Computed values

With hybrid DFT (HSE06), we obtain for a (110) film of Ti₆C₅ (thickness ≈ 9 Å, Hf substituted for the outermost Ti) a theoretical band gap of 0.00 eV.